Computed values

| Compound | Symmetry | System | Theory | Result |
|---|---|---|---|---|
| Ti2FePtNi4Pd4 | P1, no. 1 | - | GGA-PBEsol | density of states within about 0.4 eV of the Fermi energy 0.639 states/eV per atom; spin polarization ratio near the Fermi energy -31.17 %; largest on-site spin moment 3.250 μB |
| Nb3Au | Pm-3n | +3% biaxial strain in the (111) plane | MN15-L | density of states within about 0.2 eV of the Fermi energy 1.322 states/eV per atom |
| ScZn3AlO6 | R3m, no. 160 | -2.25% (11-20) biaxial strain, out-of-plane dimension fixed | AM05 | theoretical direct gap E_g,dir 2.403 eV |
| LaZrAgN | Cmcm, no. 63 | - | OFR2 | density of states within about 0.2 eV of the Fermi energy 0.603 states/eV per atom |